Simulation summary

compound & space group & system & theory & computed energy gap Eg of the framework with all Li atoms removed [eV] \\
\hline
Li5V3O6F2 & Pmma & element: Li & r²SCAN+U & 1.75 \\
LiMnRhO4 & P3121 & element: Li & r²SCAN+U & 0.00 \\